Simulation summary

formula  space group  case  functional  remark  result
InLaPdPt  P6_3mc  -  GGA-PBEsol  -  formation enthalpy -0.85 eV per atom
orthorhombic perovskite CaO3Zr  -  strontium dopant on a zirconium site, 1 in 8  HSE06 hybrid DFT  -  unit cell dimension a 5.789 Å; lattice constant b 8.166 Å; c-axis length 5.626 Å; average distance from the dopant site to its 6 nearest neighbors 2.400 Å; volume change per atom 3.519 %
Al6Co5Ni  P2/m  -  r2SCAN meta-GGA  -  Co–neighbour distance averaged over the 8 closest atoms 2.448 Å
AlCoNiRu  I-4m2  (100) surface, 5.4 Å film  GGA-PBEsol  -  surface energy 2.57 J/m²
InSe3Sn  P-1  neutral tin interstitial, 30-atom cell, from the pure elements  r2SCAN meta-GGA  -  ΔE_f -0.27 eV
Cd4Hg2SSe5  R3  -  r2SCAN meta-GGA  -  unit cell dimension a 7.480 Å; c-axis length 21.15 Å
Ag2FrLiS2  C2/m  -  GGA-PBEsol  -  strong optical absorption onset E_onset at 10 μm⁻¹ 2.569 eV; optical reflectance for 589 nm light 18.81 %; n at 589 nm 2.532; Im(ñ) at 589 nm 0.019; n at 193 nm 1.545; Im(ñ) at 193 nm 0.820
Ag4AuPd  C2/m  (100) surface, 4.3 Å film  HSE06 hybrid DFT  -  near-Fermi-level density of states (DOS, window half-width ≈ 0.2 eV) 0.264 states/eV per atom
Ga2Mg3N8Si3  P-4  tin dopant on a gallium site (site 1 of 2), 1 in 4  N12  doubtful: it includes the strain energy of another functional's geometry  substitution energy E_sub 3.23 eV
AuC2Li  P-6m2  silver dopant on a gold site, 1 in 12  PET-OMat-S (machine-learned potential)  -  substitution energy E_sub 0.64 eV
InIrO8Sc2  Cmmm  neutral oxygen monovacancy (next to 1 In and 2 Sc), 24-atom cell, from the pure elements  r2SCAN+D3(BJ)-ATM  -  ΔE_f 1.26 eV
PbCdBr2I2  C2/m  sheet, 4 layers  DFT-LDA  -  EA 4.30 eV